Q: What does OFR2 give for InB3PSb3 (Pmm2)?
A: The enthalpy of formation is 0.23 eV per atom.